Computed values

compound, space group, system, functional, remark, result
rhombohedral LaAlO3, R-3c, "Cr migration by the interstitial mechanism, path: the lowest for long-range travel, charge +2", HSE06, "rough, as the host's stress is far from linear; a rival form or path lies close; not checked against measurements", "pressure derivative of the migration barrier, dE_m/dP 4.6 Å^3"
fluorite calcium fluoride, -, "interstitial Mg diffusion, path: the lowest for long-range travel, charge +2", r2SCAN, a rival form or path lies close; not checked against measurements, "pressure derivative of the migration barrier, dE_m/dP 13.0 Å^3; lowest slope of migration energy vs. tensile biaxial strain in the (001) plane among hop orientations -142 meV/%; highest slope of migration energy vs. tensile biaxial strain in the (001) plane among hop orientations -85 meV/%; minimum strain derivative of the migration barrier over orientations, uniaxial stress along [110] (tensile strain positive) -65 meV/%; maximum strain derivative of the migration barrier over orientations, uniaxial stress along [110] (tensile strain positive) 20 meV/%"